Formula  Symmetry  Theory  Formation energy per atom [eV atom⁻¹]
AsBiNi4Sb2Zr3  I222, #23  PBEsol  -0.62
SSe6TeZr4  Pm, #6  r2SCAN+D3(BJ)  -1.54